Simulation summary

## isolated In⁰–Cs⁰ atom pair, lowest electronic state found, head-on collision, vs. center-of-mass energy
scalar-relativistic LDA results
remark: not checked against measurements
closest-approach distance at 1 eV: 2.449 Å
closest-approach distance at 3 eV: 2.231 Å
closest-approach distance at 10 eV: 1.916 Å
closest-approach distance at 30 eV: 1.603 Å
closest-approach distance at 100 eV: 1.269 Å
closest-approach distance at 300 eV: 1.002 Å

## isolated Ne⁰–Hf⁰ atom pair, lowest electronic state found, head-on collision, vs. center-of-mass energy
scalar-relativistic r2SCAN results
remark: not checked against measurements; lacks spin-orbit coupling, which matters here
closest-approach distance at 1 eV: 2.042 Å
closest-approach distance at 3 eV: 1.747 Å
closest-approach distance at 10 eV: 1.460 Å
closest-approach distance at 30 eV: 1.211 Å
closest-approach distance at 100 eV: 0.936 Å
closest-approach distance at 300 eV: 0.713 Å

## an isolated pair of neutral P and In atoms, lowest electronic state found, head-on collision, by centre-of-mass energy
scalar-relativistic PBE0 results
remark: not checked against measurements
closest-approach distance at 1 eV: 1.879 Å
closest-approach distance at 3 eV: 1.761 Å
closest-approach distance at 10 eV: 1.553 Å
closest-approach distance at 30 eV: 1.307 Å
closest-approach distance at 100 eV: 1.024 Å
closest-approach distance at 300 eV: 0.795 Å

## isolated Y⁰–Te⁰ atom pair, lowest electronic state found, head-on collision, vs. center-of-mass energy
scalar-relativistic CCSD(T) results
remark: not checked against measurements
closest-approach distance at 3000 eV: 0.496 Å

## isolated F⁰–Al⁰ atom pair, lowest electronic state found, head-on collision, vs. center-of-mass energy
scalar-relativistic Hartree-Fock results
remark: not checked against measurements
closest-approach distance at 1 eV: 1.225 Å
closest-approach distance at 3 eV: 1.186 Å
closest-approach distance at 10 eV: 1.093 Å
closest-approach distance at 30 eV: 0.956 Å
closest-approach distance at 100 eV: 0.750 Å
closest-approach distance at 300 eV: 0.506 Å

## isolated Nb⁰–Au⁰ atom pair, lowest electronic state found, head-on collision, vs. center-of-mass energy
scalar-relativistic ωB97M-V results
remark: not checked against measurements
closest-approach distance at 1000 eV: 0.730 Å
closest-approach distance at 3000 eV: 0.533 Å

## isolated Si⁰–Br⁰ atom pair, lowest electronic state found, head-on collision, vs. center-of-mass energy
scalar-relativistic CCSD(T) results
remark: not checked against measurements
closest-approach distance at 1000 eV: 0.502 Å
closest-approach distance at 3000 eV: 0.3285 Å

## isolated F⁰–Ni⁰ atom pair, lowest electronic state found, head-on collision, vs. center-of-mass energy
scalar-relativistic ωB97M-V results
remark: not checked against measurements
closest-approach distance at 1 eV: 1.301 Å
closest-approach distance at 3 eV: 1.254 Å
closest-approach distance at 10 eV: 1.146 Å
closest-approach distance at 30 eV: 0.991 Å
closest-approach distance at 100 eV: 0.772 Å
closest-approach distance at 300 eV: 0.572 Å

## isolated Sn⁰–I⁰ atom pair, lowest electronic state found, head-on collision, vs. center-of-mass energy
scalar-relativistic ωB97M-V results
remark: not checked against measurements
closest-approach distance at 1000 eV: 0.740 Å
closest-approach distance at 3000 eV: 0.532 Å

## an isolated pair of neutral Co and Kr atoms, lowest electronic state found, head-on collision, by centre-of-mass energy
scalar-relativistic r2SCAN results
remark: not checked against measurements
closest-approach distance at 300 eV: 0.800 Å
closest-approach distance at 1000 eV: 0.577 Å
closest-approach distance at 3000 eV: 0.400 Å

## an isolated pair of neutral P and Y atoms, lowest electronic state found, head-on collision, by centre-of-mass energy
scalar-relativistic ωB97M-V results
remark: not checked against measurements
closest-approach distance at 1 eV: 1.821 Å
closest-approach distance at 3 eV: 1.735 Å
closest-approach distance at 10 eV: 1.552 Å
closest-approach distance at 30 eV: 1.314 Å
closest-approach distance at 100 eV: 1.037 Å
closest-approach distance at 300 eV: 0.770 Å

## isolated Ga⁰–Ru⁰ atom pair, lowest electronic state found, head-on collision, vs. center-of-mass energy
scalar-relativistic ωB97M-V results
remark: not checked against measurements
closest-approach distance at 1 eV: 1.792 Å
closest-approach distance at 3 eV: 1.705 Å
closest-approach distance at 10 eV: 1.545 Å
closest-approach distance at 30 eV: 1.339 Å
closest-approach distance at 100 eV: 1.079 Å
closest-approach distance at 300 eV: 0.841 Å

## isolated Sc⁰–As⁰ atom pair, lowest electronic state found, head-on collision, vs. center-of-mass energy
scalar-relativistic CCSD(T) results
remark: not checked against measurements; less sure, as one determinant describes the pair poorly
closest-approach distance at 30 eV: 1.307 Å

## an isolated pair of neutral B and Xe atoms, lowest electronic state found, head-on collision, by centre-of-mass energy
scalar-relativistic CCSD(T) results
remark: not checked against measurements; less sure, as one determinant describes the pair poorly
closest-approach distance at 300 eV: 0.639 Å

## isolated B⁰–Sc⁰ atom pair, lowest electronic state found, head-on collision, vs. center-of-mass energy
scalar-relativistic MP2 results
remark: not checked against measurements
closest-approach distance at 1 eV: 1.498 Å
closest-approach distance at 3 eV: 1.366 Å
closest-approach distance at 10 eV: 1.139 Å
closest-approach distance at 30 eV: 0.928 Å
closest-approach distance at 100 eV: 0.708 Å
closest-approach distance at 300 eV: 0.4942 Å

## isolated Al⁰–Ga⁰ atom pair, lowest electronic state found, head-on collision, vs. center-of-mass energy
scalar-relativistic ωB97M-V results
remark: not checked against measurements
closest-approach distance at 1 eV: 1.868 Å
closest-approach distance at 3 eV: 1.723 Å
closest-approach distance at 10 eV: 1.473 Å
closest-approach distance at 30 eV: 1.188 Å
closest-approach distance at 100 eV: 0.899 Å
closest-approach distance at 300 eV: 0.685 Å

## isolated Al⁰–Pd⁰ atom pair, lowest electronic state found, head-on collision, vs. center-of-mass energy
scalar-relativistic MP2 results
remark: not checked against measurements
closest-approach distance at 1 eV: 1.654 Å
closest-approach distance at 3 eV: 1.582 Å
closest-approach distance at 10 eV: 1.430 Å
closest-approach distance at 30 eV: 1.234 Å
closest-approach distance at 100 eV: 0.994 Å
closest-approach distance at 300 eV: 0.756 Å

## an isolated pair of neutral Na and Hg atoms, lowest electronic state found, head-on collision, by centre-of-mass energy
scalar-relativistic CCSD(T) results
remark: not checked against measurements
closest-approach distance at 1 eV: 2.284 Å
closest-approach distance at 3 eV: 1.970 Å
closest-approach distance at 10 eV: 1.621 Å
closest-approach distance at 30 eV: 1.328 Å
closest-approach distance at 100 eV: 1.035 Å
closest-approach distance at 300 eV: 0.781 Å

## isolated Mg⁰–Zn⁰ atom pair, lowest electronic state found, head-on collision, vs. center-of-mass energy
scalar-relativistic MP2 results
remark: not checked against measurements
closest-approach distance at 1000 eV: 0.4461 Å
closest-approach distance at 3000 eV: 0.2946 Å

## isolated Ga⁰–Pb⁰ atom pair, lowest electronic state found, head-on collision, vs. center-of-mass energy
scalar-relativistic MP2 results
remark: not checked against measurements
closest-approach distance at 300 eV: 0.929 Å

## isolated Ir⁰–Pb⁰ atom pair, lowest electronic state found, head-on collision, vs. center-of-mass energy
scalar-relativistic PBE0 results
remark: not checked against measurements
closest-approach distance at 300 eV: 1.049 Å
closest-approach distance at 1000 eV: 0.797 Å
closest-approach distance at 3000 eV: 0.599 Å

## isolated P⁰–V⁰ atom pair, lowest electronic state found, head-on collision, vs. center-of-mass energy
scalar-relativistic PBE0 results
remark: not checked against measurements
closest-approach distance at 1 eV: 1.631 Å
closest-approach distance at 3 eV: 1.553 Å
closest-approach distance at 10 eV: 1.391 Å
closest-approach distance at 30 eV: 1.165 Å
closest-approach distance at 100 eV: 0.915 Å
closest-approach distance at 300 eV: 0.687 Å

## an isolated pair of neutral He and Y atoms, lowest electronic state found, head-on collision, by centre-of-mass energy
scalar-relativistic MP2 results
remark: not checked against measurements
closest-approach distance at 1 eV: 1.855 Å
closest-approach distance at 3 eV: 1.530 Å
closest-approach distance at 10 eV: 1.222 Å
closest-approach distance at 30 eV: 0.934 Å
closest-approach distance at 100 eV: 0.646 Å
closest-approach distance at 300 eV: 0.4392 Å

## an isolated pair of neutral B and N atoms, lowest electronic state found, head-on collision, by centre-of-mass energy
scalar-relativistic LDA results
remark: not checked against measurements
closest-approach distance at 1 eV: 0.948 Å
closest-approach distance at 3 eV: 0.918 Å
closest-approach distance at 10 eV: 0.841 Å
closest-approach distance at 30 eV: 0.716 Å
closest-approach distance at 100 eV: 0.516 Å
closest-approach distance at 300 eV: 0.3293 Å